HfTi2C4 [Immm] by MACE-MPA-0 (machine-learned potential) -> frequency of the lowest Γ-point optical mode (negative values denote imaginary frequencies) 60.60 1/cm
GaInO3 [P2/m] by DD-RSH-CAM -> calculated smallest valence-to-conduction band gap at the same k-point 3.788 eV; vs measured: GaInO3 (β-Ga2O3 type, C2/m): band gap 3.3 eV (approximate)
vanadium cobalt germanide (VCo2Ge) [Fm-3m, cubic] by LDA (remark: doubtful) -> formation energy from the elements -0.29 eV/atom
ScPtCuZn [F-43m] by PET-OMat-S (machine-learned potential) -> atomic volume 15.7 Å³/atom